crystal	case	theory	remark	result
H-terminated Si(110) (apart from the reaction site)	band of the Ge-H stretch of GeH3 bonded to Si (one mode per cell) at the reacting site after the step GeH4(g) → GeH3* + H* (at two bonded surface atoms (bare Si and bare Si)), 1.3 nm² supercell	r²SCAN+rVV10	the product may have lower forms	d_avg of the bonds involved in the stretching mode 1.524 Å; Cartesian force constant of the bonded pair projected onto the bond axis 16.1 eV/Å²
(1̄11)-oriented monoclinic HfO₂ with a bare surface	band of the antisymmetric C-H stretch of CH3 bonded to N (the higher in wavenumber of 2 such; one mode per cell) at the reacting site after the step SiMe3(NMe2) → SiMe3* + NMe2*, 1.3 nm² supercell	DFT-PBEsol	the product may have lower forms	d_avg of the bonds involved in the stretching mode 1.105 Å
(0001) surface of β-Si₃N₄ bearing 6.0 NH₂ and 6.0 NH per square nanometer	band of the C-C stretch of CH3 bonded to C (mixed with the rock of CH3 bonded to C; one mode per cell) at the reacting site after the step N-H* + Hf(NEtMe)4 → N-Hf(NEtMe)3* + HNEtMe, 1.5 nm² supercell	DFT-PBEsol	the product may have lower forms	d_avg of the bonds involved in the stretching mode 1.528 Å
α-cristobalite SiO2(101) with 4.9 single silanols per nm²	band of the O-H stretch of OH bonded to Hf and Si (one mode per cell) at the reacting site before the step Hf-O-H* + HfCl4 → Hf-O-HfCl3* + HCl (earlier: HfCl4 binds at O-H and loses Cl as HCl, then H2O replaces the grafted group's Cl with OH, releasing HCl (three times)), 1.6 nm² cell	r²SCAN+rVV10	-	d_avg of the bonds involved in the stretching mode 0.969 Å; Cartesian force constant of the bonded pair projected onto the bond axis 46.2 eV/Å²
OH-terminated amorphous Al₂O₃ (7.2 OH nm⁻²)	band of the Si-O stretch of O bonded to Al and Si (mixed with the Al-O stretch of O bonded to Al and Si; one mode per cell) at the reacting site after the step O-H* + SiMe3(NMe2) → O-SiMe3* + HNMe2, 1.1 nm² supercell	rev-vdW-DF2	one small patch, and a learned potential made the glass; the product may have lower forms	d_avg of the bonds involved in the stretching mode 1.634 Å
OH-terminated amorphous InGaZnO₄ (6.9 OH nm⁻²)	band of the Ga-O stretch of OH bonded to Ga (the higher in wavenumber of 2 such; one mode per cell), 1.2 nm² supercell	r²SCAN+rVV10	one small patch, and a learned potential made the glass	d_avg of the bonds involved in the stretching mode 1.789 Å; Cartesian force constant of the bonded pair projected onto the bond axis 19.8 eV/Å²
H-capped, bilayer-stepped (0001) surface of the 4H polytype of SiC	band of the Si-H stretch of SiH bonded to three C (one mode per cell) at the reacting site before the step H* + H* → H2(g) (at an atom of a step's edge and the lower terrace's nearest (C-H and Si-H); with very narrow terraces), 2.6 nm² supercell	DFT-PBEsol	-	d_avg of the bonds involved in the stretching mode 1.507 Å
Ge(100)-(2×1), with one OH and one H on each dimer, and every OH on the same side of the row	band of the symmetric C-H stretch of CH3 bonded to C (3 modes per cell) at the reacting site after the step O-H* + Hf(NEtMe)4 → O-Hf(NEtMe)3* + HNEtMe, 1.3 nm² cell	DFT-PBEsol	the product may have lower forms	d_avg of the bonds involved in the stretching mode 1.105 Å
AlN(0001), with three F for every four top Al atoms	band of the Al-F stretch of F bonded to Al (3 modes per cell), 1.0 nm² supercell	rev-vdW-DF2	the slab has an unscreened polarization field	d_avg of the bonds involved in the stretching mode 1.689 Å
pristine Ru(0001) slab	band of the antisymmetric Ru-N stretch of NH bonded to N and two Ru (mixed with the skeletal bend at NH bonded to N and two Ru; one mode per cell) at the reacting site after the step N2H4 → NHNH2* + H* (N2H4 dissociates at a bond to H), 1.0 nm² supercell	r²SCAN+rVV10	the product may have lower forms	d_avg of the bonds involved in the stretching mode 2.115 Å; Cartesian force constant of the bonded pair projected onto the bond axis 6.2 eV/Å²; fraction of the band's vibrational character from the assigned motion 66 %
H-terminated diamond(111) (one H per surface C atom)	band of the symmetric Mo-O stretch of O bonded to Mo (one mode per cell) at the reacting site after the step C-H* + MoO2Cl2 → C-MoO2Cl* + HCl, 0.9 nm² supercell	rev-vdW-DF2	the product may have lower forms	d_avg of the bonds involved in the stretching mode 1.695 Å
fluorinated wurtzite ZnO(0001), with 5.6 bridging F per nm²	band of the symmetric Zn-F stretch of F bonded to three Zn (mixed with the motion of the slab's own bonds; 6 modes per cell), 1.1 nm² supercell	r²SCAN+rVV10	the slab has an unscreened polarization field	d_avg of the bonds involved in the stretching mode 2.138 Å; Cartesian force constant of the bonded pair projected onto the bond axis 1.7 eV/Å²
bare Cu(111)	band of the C-H stretch of CH bonded to two C (4 modes per cell) at the reacting site after the step aniline → NHPh* + H* (aniline dissociates at a bond to H), 0.9 nm² cell	r²SCAN+rVV10	the product may have lower forms	d_avg of the bonds involved in the stretching mode 1.086 Å; Cartesian force constant of the bonded pair projected onto the bond axis 32.1 eV/Å²
GaAs(110) passivated with one OH group on every outermost Ga and one H atom on every outermost As	band of the O-H stretch of OH bonded to Ga (6 modes per cell), 1.4 nm² supercell	rev-vdW-DF2	-	d_avg of the bonds involved in the stretching mode 0.974 Å